First-principles data

We ran revTPSS on spinel mercury chromium sulfide and found that its theoretical electronic band gap is 0.00 eV. As measured, it has an optical gap of 1.4 eV (spinel, 298 K).
We ran optB86b-vdW on K4Nb2S11 (Pca21) and found that its theoretical electronic band gap is 1.37 eV.
We ran HSEsol on EuB6 (Pm-3m) and found that its theoretical electronic band gap is 0.00 eV.
When Na2Te (Fm-3m) (on the r2SCAN+rVV10 structure) is calculated with r2SCAN with spin-orbit coupling, the theoretical electronic band gap is 2.48 eV.